Y<sub>2</sub>Ga<sub>7</sub> (P-3m1)
functional: r2SCAN
mean net atomic charge of Y from Bader analysis: 1.57 e
mean net atomic charge of Ga from Bader analysis: -0.45 e

CaY<sub>2</sub>Al (Immm)
functional: r2SCAN
mean net atomic charge of Ca from Bader analysis: 1.26 e
mean net atomic charge of Y from Bader analysis: 0.41 e
mean net atomic charge of Al from Bader analysis: -2.08 e

CeP<sub>5</sub>O<sub>14</sub> (P1)
functional: r2SCAN+U
mean net atomic charge of Ce from Bader analysis: 2.42 e
mean net atomic charge of P from Bader analysis: 3.88 e
mean net atomic charge of O from Bader analysis: -1.56 e

Nb<sub>2</sub>RhPd<sub>6</sub> (C2/m)
functional: r2SCAN
mean net atomic charge of Nb from Bader analysis: 1.46 e
mean net atomic charge of Rh from Bader analysis: -0.51 e
mean net atomic charge of Pd from Bader analysis: -0.40 e

Sc2ZrTiP4 (scandium zirconium titanium phosphide) (No. 10)
functional: r2SCAN
mean net atomic charge of Sc from Bader analysis: 1.66 e
mean net atomic charge of Zr from Bader analysis: 1.81 e
mean net atomic charge of Ti from Bader analysis: 1.59 e
mean net atomic charge of P from Bader analysis: -1.68 e

Ba6Pt2Ag (R3)
functional: r2SCAN
mean net atomic charge of Ba from Bader analysis: 0.89 e
mean net atomic charge of Pt from Bader analysis: -1.94 e
mean net atomic charge of Ag from Bader analysis: -1.44 e

C<sub>2</sub>H<sub>6</sub>BaN<sub>8</sub>O<sub>4</sub> (C2/c)
functional: r2SCAN+rVV10
mean net atomic charge of Ba from Bader analysis: 1.71 e
mean net atomic charge of C from Bader analysis: 1.88 e
mean net atomic charge of O from Bader analysis: -1.29 e
mean net atomic charge of N from Bader analysis: -0.49 e
mean net atomic charge of H from Bader analysis: 0.60 e

Sc2Si9B36C (Cm)
functional: r2SCAN
mean net atomic charge of Sc from Bader analysis: 1.78 e
mean net atomic charge of Si from Bader analysis: 1.18 e
mean net atomic charge of B from Bader analysis: -0.32 e
mean net atomic charge of C from Bader analysis: -2.52 e